DFT results

At the DFT-HSE06 level, V_O with added H near the a-HfO₂/a-In₃GaZn₂O₈ interface (1.2 Å into the amorphous In3GaZn2O8 from interface 1) (remark: one site in one model; the passivant doesn't stay bonded at the defect; this method missed its lab check) shows an isotropic In-115 hyperfine coupling of the atom with the most spin (charge state +2) of 5029.8 MHz.